crystal  case  functional  remark  result
amorphous SiO2 with 4.1 OH per nm²  (cyclopentadienyl)tris(dimethylamido)hafnium adsorbed, 1.45 nm² cell  r2SCAN+rVV10  one patch of a glass that a learned potential made; the slab has a lower form  shortest distance from the molecule's N to the surface's H 1.60 Å; elongation of the molecule's most stretched Hf-N bond on adsorption 5 %; net Bader charge of the adsorbed molecule 0.15 e
NH2/NH-terminated amorphous Si3N4 (4.3 NH2/nm², 4.3 NH/nm²)  (dimethylamino)dimethyl(3,3,3-trifluoropropyl)silane adsorbed, slab cell with a surface area of 1.16 nm²  r2SCAN+rVV10  one patch of a glass that a learned potential made; the slab has a lower form  shortest distance from the molecule's N to the surface's H 2.18 Å; shortest distance from the molecule's F to the surface's H 2.12 Å; net Bader charge of the adsorbed molecule -0.03 e